Simulation summary

HSE06 ΔSCF on r²SCAN geometries gives an O–S defect pair (O_{C}–S_{C}) in 4H-silicon carbide (P6₃mc) (4H polytype, charge 0, on the C site with 4 Si at 1.89 Å and the C site with 4 Si at 1.88 to 1.90 Å, atom: O with 2 Si at 1.62 to 1.67 Å, part of the defect) (remark: such values missed their lab check) a ΔEB(O 1s) relative to O_C (q = +2) of -3.46 eV.